Calculated properties

1. KCaCl3 [Pm-3m]: GW (G0W0@r2SCAN) theoretical electronic band gap 7.93 eV